Calculated properties

Crystal & Case & Functional & Remark & Removal energy at the easiest site found, with any ligands taken from the surface [eV] \\
\hline
4H-SiC(000$\bar{1}$) with each top C singly capped by H, 9.2 H per nm² of which are replaced by Br & removal of one surface atom as CBr4(g), 0.98 nm² cell & r²SCAN+rVV10 & not checked against measurements; a rebuilt layer, which a real surface needn't reach; an upper bound; on the hexagonally stacked one of this polytype's two terraces & 8.84 \\
Ge(100)-(2×1) passivated with one H per dimer atom (two per dimer) at an adsorbed HCl coverage of 2.3 per nm² & removal of one surface atom as GeH2(g), 1.28 nm² cell & r²SCAN+rVV10 & not checked against measurements; a rebuilt layer, which a real surface needn't reach; an upper bound & 2.73 \\
Si(100)-p(2×2) + 6.8 HCl/nm², adsorbed on the bare buckled-dimer surface & removal of one surface atom as SiCl2(g), 1.18 nm² cell & rev-vdW-DF2//r²SCAN+rVV10 & not checked against measurements; a rebuilt layer, which a real surface needn't reach; an upper bound & 1.79 \\
initially bare GaAs(110), after adsorbing 11.8 Cl per nm² & removal of one surface atom as AsCl3(g), 1.35 nm² cell & rev-vdW-DF2//r²SCAN+rVV10 & not checked against measurements; a rebuilt layer, which a real surface needn't reach; an upper bound & 2.53 \\
initially bare diamond(100), with symmetric dimers (2×1), after adsorbing 7.9 O per nm² & removal of one surface atom as CO2(g), 1.01 nm² cell & r²SCAN+rVV10 & not checked against measurements; a rebuilt layer, which a real surface needn't reach; an upper bound; r2SCAN+rVV10's magnetism here may be an artefact & 1.46 \\
F-modified GaN(0001) surface (3 F per 4 top Ga) after exchanging 5.7 N per nm² for 3 F each & removal of one surface atom as GaF3(g), 1.05 nm² cell & rev-vdW-DF2//r²SCAN+rVV10 & not checked against measurements; a rebuilt layer, which a real surface needn't reach; an upper bound; the polar slab has an unscreened field & 1.51 \\
initially pristine α-Al$_{2}$O$_{3}$(1$\bar{1}$02) with HBr adsorbed at 4.1 nm⁻² & removal of one surface atom as AlBr3(g), 1.22 nm² cell & rev-vdW-DF2//r²SCAN+rVV10 & not checked against measurements; an upper bound & 5.97 \\
slab of Si$_{0.5}$Ge$_{0.5}$(100)-(2×1) with each dimer atom's dangling bond saturated by one H and a further 6.5 O atoms adsorbed per nm² & removal of one surface atom as GeO(g), 1.23 nm² cell & rev-vdW-DF2//r²SCAN+rVV10 & not checked against measurements; a rebuilt layer, which a real surface needn't reach; an upper bound; one random arrangement of the alloy & 4.67 \\